DFT results

formula  symmetry  case  method  remark  result
K at the Σ9 (221)[1-10] symmetric tilt grain boundary in fcc Au  -  substituting for Au 0.6 Å from the boundary plane, one solute atom per 0.77 nm²  DFT-r2SCAN  this method missed its lab check  segregation energy ΔE_seg from a bulk Au substitutional site (negative if bound) -0.13 eV
Si in place of one Rh atom 0.2 Å below the Al/Rh-terminated RhAl(110) surface  -  -  rev-vdW-DF2  -  perpendicular height of silicon measured from the outermost atoms of the clean surface -0.07 angstrom; off-center displacement of Si 0.12 angstrom; Si–Rh nearest-neighbour distance 2.65 angstrom; Si–Al nearest-neighbour distance 2.71 angstrom; partial charge on Si from Bader analysis -0.58 e; greatest distance moved by a host atom 0.34 angstrom
amorphous HfO₂ bearing 6.7 OH per nm², with adsorbed GeCl₄  -  coverage 0.84 per nm², reacted: split into GeCl3 (on O) and Cl (on Hf), 1 Ge-Cl bond opened  r2SCAN+rVV10  not checked against measurements; one small patch, and a learned potential made the glass; other products may be lower  energy change on reactive adsorption of the gas-phase molecule (negative if exothermic) -1.54 eV
InGaZnO₄ (amorphous, bare surface)  -  surface In atom (bonded to 4 O, and to O of the adsorbate; 1.1 Å below the adsorbate-free surface's top heavy atom) beside reacted HCOOH (split into CHO2 (on In and Zn) and H (on O)), adsorbate coverage of 0.86 per nm²  HSE06 ΔSCF on r2SCAN+rVV10 geometries  its lab check passed, but had no case like this; one small patch, and a learned potential made the glass; its calibration, in a metal, may not carry over; other products may be lower  binding energy Eb of the indium 3d5/2 level with respect to the vacuum level of the surface without adsorbates (calibrated to one measured line) 450.96 eV
Co-doped Σ11 (113)[11̄0] symmetric tilt grain boundary in fcc Rh  -  solute concentration at the boundary of 1 atom/0.84 nm²  DFT-r2SCAN  not checked against measurements  free-surface segregation energy, ΔE_seg^FS, relative to substitutional solute in bulk Rh, with the solute where cleavage leaves it (negative = segregation favored) -0.22 eV
β-Si3N4(0001) with 6.0 F and 6.0 NH per nm²  -  Al atom (in C4H10AlO; bonded to O and C, and to 2 F of the surface) of reacted AlMe2(OiPr) (split into C4H10AlFO (with F from the slab, on F) and CH3 (on Si)), adsorbate coverage of 0.67 per nm²  PBEsol ΔSCF on r2SCAN+rVV10 geometries  not checked against measurements; other products may be lower  Al 2p3/2 core-level binding energy shift ΔEB referenced to Al bonded to O and 2 C in the free Al(CH3)2(OiPr) molecule -0.16 eV
splitting of SiCl₂CH₃* into co-products CH₃* and SiCl₂* on the (110) face of molybdenum  -  -  harmonic transition-state theory on RPBE//rev-vdW-DF2  the barrier may be far too high, as the path may not begin at the reactant's lowest pose; further bonds break past the saddle  log10 of the forward rate coefficient in s⁻¹ at 200 °C -16.0; log10 of the forward rate coefficient in s⁻¹ at 300 °C -11.0; log10 of the forward rate coefficient in s⁻¹ at 400 °C -7.5; base-10 logarithm of the per-site reverse rate constant in s⁻¹ at 300 °C and unit coverages -8.7
cubic boron nitride  -  B-site Sb, charge state +2, free-carrier scattering neglected, defect concentration 1 × 10²⁰ cm⁻³  HSE06 (partly with r2SCAN force constants) + T-matrix and Boltzmann transport  the same calculation in r2SCAN missed its lab check on dopants that give free carriers; the defect's scattering is probably a little low; from a small supercell, whose images affect the defect strongly  mean phonon-defect scattering rate τ⁻¹ at a frequency of 3 THz 3.6 ns⁻¹; mean phonon-defect scattering rate τ⁻¹ at a frequency of 4 THz 24 ns⁻¹; mean phonon-defect scattering rate τ⁻¹ at a frequency of 6 THz 970 ns⁻¹; mean phonon-defect scattering rate τ⁻¹ at a frequency of 8 THz 120 ns⁻¹; mean phonon-defect scattering rate τ⁻¹ at a frequency of 12 THz 75 ns⁻¹; mean phonon-defect scattering rate τ⁻¹ at a frequency of 16 THz 100 ns⁻¹
4H-SiC(0001) surface whose top silicon atoms each carry one chemisorbed OH  -  surface C atom (bonded to 4 Si; 2.3 Å below the surface's top heavy atom; one of 12 alike)  HSE06 ΔSCF on r2SCAN+rVV10 geometries  an idealized termination  C 1s photoelectron peak position on a vacuum-referenced binding-energy scale calibrated with one experimental line 287.79 eV; C 1s binding energy shift relative to the substrate peak -0.06 eV
H_O at the 180° domain wall parallel to (213̄0) in hexagonal wurtzite ZnO  -  IDB* model, kink interval 2½ cells, step mechanism: kink motion, charge: +1, wall area per defect: 89 Å²  r2SCAN on r2SCAN+rVV10 geometries  not checked against measurements; uncorrected for its images' field, which can attract the wall  defect–domain-wall binding energy (positive = attractive) 0.262 eV; absolute energy difference between the two domains 0.003 eV
MeCHO adsorbed on bare Ru(0001)  -  adsorbed as the whole molecule, 0.99 per square nanometre  r2SCAN+rVV10  at best metastable, as a reacted form is lower in r2SCAN+rVV10  shortest O-Ru bond length between adsorbate and surface 2.14 angstrom; shortest C-Ru bond length between adsorbate and surface 2.18 angstrom; shortest H-Ru bond length between adsorbate and surface 1.81 angstrom; largest C-O bond length change, adsorbed minus free molecule 0.145 angstrom; largest C-H bond length change, adsorbed minus free molecule 0.100 angstrom; largest Δr(C–C) upon adsorption 0.014 angstrom
Pt  Fm-3m  Ga on Pt's site at the intrinsic stacking fault on (111)  PBEsol on r2SCAN geometries  not checked against measurements  ΔE_seg (site adjacent to the fault plane, nearest position, negative = segregation favored) -0.026 eV; E_seg at the most stable site near the fault, negative for binding -0.039 eV
quartz (silicon(IV) oxide)  P3₂21, #154  Si-site Nb, charge 0, spin 1/2, about C2 symmetry, nucleus: O with 1 Si at 1.61 Å and 1 Nb at 1.90 Å, 1.9 Å from the atom with the most spin, mean of 2 alike  DFT-HSE06  -  ¹⁷O A_iso 3.09 MHz; A_dip(¹⁷O) (A∥ = A_iso + 2A_dip) -5.89 MHz; eQV_zz/h at the ¹⁷O nucleus -2.88 MHz; EFG asymmetry parameter η 0.18; Voronoi spin population of the atom 0.046 electrons; net p-electron spin within the atom's projector augmented-wave sphere 0.013 electrons
Ti_Mo with an adjacent Te vacancy in freestanding single-layer 2H-MoTe₂  -  -  r2SCAN+rVV10 with spin–orbit coupling  such values missed their lab check  double acceptor level (−/2−) above Ev 1.08 eV; double acceptor level (−/2−) below Ec -0.04 eV; Fermi-level position of the -1/-2 charge-state transition, with the vacuum level as zero -3.87 eV
clean Si(111)-2×2 with adatoms  -  band of the bend of SiH bonded to four Si (2 modes per cell) at the reacting site after the step PH3(g) → PH2* + H* (at an adatom and the nearest rest atom (bare Si and bare Si)), 1.5 nm² per periodic cell  DFT-PBEsol  not checked against measurements; the product may have lower forms; rough, from few k-points  IR intensity per cell summed over both in-plane directions 630 km/mol
gas-phase reaction ZnI2 + H2S → ZnI(SH) + HI  -  -  transition-state theory on r2SCAN-D4//PBE0-D3(BJ)  not checked against measurements; the saddle lies below the separated products; the barrier from the reactants' complex may be much higher  lg(k′/s⁻¹) at 200 °C and 100 Pa coreactant partial pressure, pseudo-first-order -0.4; lg(k′/s⁻¹) at 300 °C and 100 Pa coreactant partial pressure, pseudo-first-order 0.4; lg(k′/s⁻¹) at 400 °C and 100 Pa coreactant partial pressure, pseudo-first-order 0.9